First-principles data

When Ba2Rh2IrB2 [Cmcm] is calculated with DFT-r2SCAN, the cell volume per atom is 17.9 Å³ per atom.
When Sc₂SrO₄ [Cmcm, #63] is calculated with DFT-r2SCAN, the cell volume per atom is 12.6 Å³ per atom.
We ran DFT-r2SCAN on Ni₃Mn₂Ce [Cmmm, #65] and found that its cell volume per atom is 15.2 Å³ per atom.
When NaHF₅B [P1̄, #2] is calculated with DFT-r2SCAN, the cell volume per atom is 12.7 Å³ per atom.
When C₁₂N₈S₂ [C2/m, #12] is calculated with r2SCAN+D4, the cell volume per atom is 14.1 Å³ per atom.
When MnTl₃Br₅ [C2/c, #15] is calculated with r2SCAN+U+rVV10, the cell volume per atom is 30.0 Å³ per atom.
When Mn₁₆O₃₁ [Fmm2, #42] is calculated with r2SCAN+U, the cell volume per atom is 9.5 Å³ per atom.
We ran DFT-PBE on TaW2 [I4/mmm] and found that its cell volume per atom is 16.7 Å³ per atom.
When GaCo₂Ge₂ [P3m1, #156] is calculated with DFT-r2SCAN, the cell volume per atom is 13.3 Å³ per atom.
We ran DFT-r2SCAN on Zr₂ThO₆ [C2/c, #15] and found that its cell volume per atom is 12.7 Å³ per atom.
We ran r2SCAN+rVV10 on CdAgTlSe₂ [I4̄m2, #119] and found that its cell volume per atom is 25.4 Å³ per atom.
We ran DFT-r2SCAN on Hg₃Tl₄O₄ [P2/m, #10] and found that its cell volume per atom is 23.7 Å³ per atom.
When TiHgO₃ [R3̄, #148] is calculated with DFT-r2SCAN, the cell volume per atom is 12.4 Å³ per atom.
We ran r2SCAN+U+rVV10 on Mn₇Cl₁₂ [R3̄m, #166] and found that its cell volume per atom is 22.7 Å³ per atom.
We ran HSEsol on AuKCl₃ [C2/m, #12] and found that its cell volume per atom is 28.3 Å³ per atom.
We ran DFT-r2SCAN on Ac₂La₃Sb₃As [P6₃/mcm, #193] and found that its cell volume per atom is 33.2 Å³ per atom.